First-principles data

* C9H16ClNO5 (space group P-1): r2SCAN+rVV10 distance to the next valence band 0.00 eV